Crystal	System	Theory	Remark	Core-level C 1s binding energy (from the vacuum level of the adsorbate-free surface, calibrated to one measured line) [eV]
α-cristobalite SiO₂(101) surface with 4.9 single silanol groups per nm²	C atom (bonded to 2 H, O and C; one of 4 alike) of intact adsorbed Hf(OEt)4, adsorbed at an areal density of 0.61/nm²	r2SCAN ΔSCF on r2SCAN+rVV10 geometries	its lab check passed, but had no case like this; at best metastable, as a reacted form is lower	291.44